DFT results

| compound | case | theory | remark | out-of-plane IR intensity per cell [km/mol] |
|---|---|---|---|---|
| low-cristobalite SiO2(101) (single-silanol coverage: 4.9 nm⁻²) | band of the Hf-C stretch of CH3 bonded to Hf (mixed with the torsion of OH bonded to Si; one mode per cell) at the reacting site after the step O-H* + Hf(MeCp)2Me(OMe) → O-Hf(MeCp)2Me* + MeOH, 1.6 nm² cell | r²SCAN+rVV10 | not checked against measurements; the product may have lower forms | 8.1 |